Computed values

MGGAC run on ordered ZnSe0.5Te0.5 in No. 8 finished: CBM effective mass = 0.19 m₀
r²SCAN run on N-niobium pentoxide in No. 12, (001) biaxial strain, ε = -1.2% finished: CBM effective mass = 0.72 m₀ [observed: unstrained Nb2O5 (phase not stated): electron mass 3 m_e (density-of-states)]